Calculated properties

Q: What does PBEsol give for the (110) surface of RhPd8 [I4/mmm, tetragonal] (d_slab = 11.6 Å)?
A: The electron work function is 5.2 eV.

Task: estimate the LDA result for the (110) surface of AgCuIn2Bi2 [F222, orthorhombic] (d_slab = 9.7 Å).
Answer: electron work function 4.4 eV

Q: What does LDA give for a neutral v_S center (next to 3 Zn) in a sheet of zinc thioindate (simulation box of 28 atoms) (remark: doubtful)?
A: The electron work function is 4.9 eV.

Task: estimate the HSE06 result for the (110) surface of CoPtNi2 [P4mm, tetragonal] (d_slab = 7.4 Å).
Answer: electron work function 4.7 eV

Task: estimate the rev-vdW-DF2 result for the (010) surface of BaAs3 [P21/c, monoclinic] (d_slab = 7.8 Å).
Answer: electron work function 3.9 eV

Q: What does HSE06 give for the (10-10) surface of MgHf2Ni4Al [P-3m1, trigonal] (d_slab = 7.1 Å)?
A: The electron work function is 3.8 eV.

Q: What does PBEsol give for the (11-20) surface of In2Ga2PSb3 [R-3m] (4.0 Å film)?
A: The electron work function is 4.6 eV.

Task: estimate the HISS result for a (11-20) film of LaTaSi3 (thickness ≈ 9 Å, indices referred to the ordered cell).
Answer: electron work function 4.4 eV

Task: estimate the HSE06 result for the (100) surface of Hf4Se [I-42d, tetragonal] (d_slab = 12.4 Å).
Answer: electron work function 3.1 eV

Q: What does PBEsol give for the (100) surface of Sn2MnTe4 [C2/m, monoclinic] (d_slab = 20.3 Å)?
A: The electron work function is 4.4 eV.

Task: estimate the optB88-vdW result for the (100) surface of LaZnRhGe2 [I-4m2, tetragonal] (d_slab = 4.2 Å).
Answer: electron work function 3.7 eV

Q: What does r2SCAN give for a (100) film of Pt3Ni (roughly 8 Å in thickness, outermost Ni sites occupied by V) (remark: doubtful)?
A: The electron work function is 5.3 eV.

Task: estimate the TASK result for the (10-10) surface of HfRuGa [P-62m, hexagonal] (d_slab = 18.2 Å).
Answer: electron work function 4.1 eV

Task: estimate the PBEsol result for the (001) surface of TaNb2Mo2Si10 [Fmmm] (11.4 Å film).
Answer: electron work function 3.9 eV

Q: What does r2SCAN give for the (100) surface of CoNi4Cu5 [C2/m, monoclinic] (d_slab = 18.6 Å)?
A: The electron work function is 4.4 eV.

Task: estimate the HSE06 result for the (110) surface of SrY3In2 [Pmc21] (14.0 Å film).
Answer: electron work function 3.4 eV